OCH2CF3⁻ formation from gaseous SiH3(OCH2CF3) by electron-induced ion-pair dissociation, leaving SiH3⁺ by r2SCAN-D4//ωB97X-D3(BJ) (remark: not checked against measurements) -> reaction threshold energy from thermochemistry at 0 K 10.38 eV
a-AlF3, reaction Al* + 3 F* + 2 H(Me2amd)(g) → Al vacancy + AlF(Me2amd)2(g) + 2 HF(g) (Me2amd = N,N'-dimethylacetamidinate) at a top Al atom (originally bonded to 5 F), 1.39 nm² surface cell by ωB97M-V//r2SCAN+rVV10 (remark: r2SCAN+rVV10 missed its lab check on which materials etch; one site of one small amorphous model) -> energy of the overall reaction per atom removed 4.42 eV
bare α-Al2O3(0001), Si atom (in I3Si; bonded to 3 I, and to O of the surface) of reacted SiI4 (split into I3Si (on Al and O) and I (on Al)), coverage 0.73 per nm² by PBEsol ΔSCF on r2SCAN+rVV10 geometries (remark: not checked against measurements; other products may be lower) -> EB(Si 2p3/2) − EB(Si 2p3/2 of Si bonded to 4 I in gas-phase SiI4) -1.01 eV
initially clean monoclinic HfO2(-111) with 6.9 O per nm² each replaced by 2 Cl, 1.31 nm² surface cell by r2SCAN+rVV10 (remark: a rebuilt layer, which a real surface needn't reach) -> back bonds broken per computational cell 3
Al1 As1, Mg at an interstitial site, net charge +2 per defect, number density 1 x 10^20/cm^3, scattering by free charge carriers excluded by HSE06 (partly with r2SCAN force constants) + T-matrix and Boltzmann transport (remark: the same calculation in r2SCAN missed its lab check on dopants that give free carriers; the defect's scattering is probably a little low) -> average rate of phonon scattering by defects at 0.5 THz 0.0064 ns⁻¹, average rate of phonon scattering by defects at 1 THz 0.14 ns⁻¹, average rate of phonon scattering by defects at 1.5 THz 0.96 ns⁻¹, average rate of phonon scattering by defects at 2 THz 4.8 ns⁻¹, average rate of phonon scattering by defects at 3 THz 55 ns⁻¹, average rate of phonon scattering by defects at 4 THz 94 ns⁻¹
the gas-phase reaction MoO2Br2 + SiH3OH → MoO(OSiH3)(OH)Br2, second reactant: a molecular model of a lone silanol, in its smallest model; surface modeled: silica by ωB97M-V//ωB97X-D3(BJ) -> Eckart tunneling correction factor for the highest transition state at 100 °C 4.6, Eckart tunneling correction factor for the highest transition state at 200 °C 2.4, Eckart tunneling correction factor for the highest transition state at 300 °C 1.8, Eckart tunneling correction factor for the highest transition state at 400 °C 1.5
HF-covered MgO(100) (0.7 HF/nm², initially bare), 1.41 nm² surface cell by r2SCAN+rVV10 (remark: from a provisional projection) -> back-bond strength as mean ICOHP before modification, Mg–O bonds that stay intact at surface Mg bonding to 1 added F -1.37 eV, mean ICOHP per intact Mg–O back bond in the modified surface, surface Mg carrying 1 added F -1.16 eV
gaseous RhH(PF3)3, name: hydridotris(trifluorophosphine)rhodium by ωB97M-V//ωB97X-D3(BJ) -> ΔE for cation relaxation from the neutral equilibrium structure -0.56 eV, energy change on structural relaxation of the anion after vertical electron attachment -0.88 eV